Rb2SbB3O8 (space group No. 14) by r²SCAN -> r2SCAN gap without SOC 4.51 eV